With r²SCAN+rVV10, we obtain for the (110) Mg2HgSe3 surface in Cmc2_1, #36 a VBM depth below vacuum of 6.36 eV.

With DFT (r2SCAN), we obtain for the (310) Cd2BeO3 surface in Cmc2_1, #36 a VBM depth below vacuum of 5.59 eV.

With r²SCAN+U, we obtain for the (100) face of tephroite (manganese orthosilicate) a VBM depth below vacuum of 4.52 eV.

With r²SCAN+rVV10, we obtain for the (001) RbGdPdO3 surface in C2/m, #12 a VBM depth below vacuum of 2.01 eV.

With DFT (r2SCAN), we obtain for the (001) calcium metaborate-I surface a VBM depth below vacuum of 6.49 eV.

With r²SCAN+rVV10, we obtain for the (130) PbSbO2I surface in Cmcm, #63 a VBM depth below vacuum of 5.60 eV.

Calculations on the (11-1) Cs2SiS3 surface in C2/m, #12 with r²SCAN+rVV10 yield a VBM depth below vacuum of 4.28 eV.

With r²SCAN+rVV10, we obtain for the (100) HfTeSe4 surface in P2/m, #10 a VBM depth below vacuum of 5.76 eV.

With DFT (r2SCAN), we obtain for the (100) CdZn4Se5 surface in I-4m2, #119 a VBM depth below vacuum of 5.89 eV.

Calculations on the (10-14) Ge2TeSe surface in R-3m, #166 with r²SCAN+rVV10 yield a VBM depth below vacuum of 4.44 eV.

Calculations on the (0001) face of antimony telluride (Sb2Te3) in R-3m, #166 with r²SCAN+rVV10 yield a VBM depth below vacuum of 4.91 eV.

With DFT (r2SCAN), we obtain for the (011) Lu3SbO7 surface in Cmcm, #63 a VBM depth below vacuum of 6.19 eV.

Calculations on the (100) Sr2Ga2O5 surface in Pbca, #61 with r²SCAN+rVV10 yield a VBM depth below vacuum of 5.00 eV.

With DFT (r2SCAN), we obtain for the (40-3) Mg2In2Te5 surface in C2, #5 a VBM depth below vacuum of 5.72 eV.

Calculations on the (10-10) Cu18Sc17RhO36 surface in P-3m1, #164 with DFT (r2SCAN) yield a VBM depth below vacuum of 4.88 eV.

Calculations on the (110) Cu6ZrO8 surface in Fm-3m, #225 with DFT (r2SCAN) yield a VBM depth below vacuum of 5.13 eV.